DFT-HSE06 predicts that a nearest-neighbor B_N–N_B pair in hexagonal BN (at the measured lattice, charge +1, spin 1/2, about Cs symmetry, nucleus: N with 1 N at 1.34 Å and 2 B at 1.38 to 1.55 Å, part of the defect, 1.34 Å from the atom with the most spin) has a ¹⁴N A-tensor eigenvalue of smallest magnitude of -6.38 MHz, a ¹⁴N A-tensor eigenvalue of intermediate magnitude of -6.53 MHz, a largest-magnitude principal component of the nitrogen-14 hyperfine interaction of 46.7 MHz and a core polarisation term of the ¹⁴N isotropic HFCC of -17.1 MHz.
DFT-HSE06 predicts that a nearest-neighbor Ge_Al–N_i pair in 2H-AlN (charge +1, spin 1/2, about Cs symmetry, nucleus: N with 1 N at 1.34 Å and 3 Al at 1.85 to 2.22 Å, part of the defect, 1.34 Å from the atom with the most spin) has a ¹⁴N A-tensor eigenvalue of smallest magnitude of -10.6 MHz, a ¹⁴N A-tensor eigenvalue of intermediate magnitude of -11.2 MHz, a largest-magnitude principal component of the nitrogen-14 hyperfine interaction of 37.3 MHz and a core polarisation term of the ¹⁴N isotropic HFCC of -15.2 MHz.